Calculated properties

derived from perturbation theory for the dielectric response (r2SCAN) gives LiBiTe2 in I41/amd a maximum principal refractive index n_max of 7.04 and an average transverse effective charge of bismuth of 10.36 e.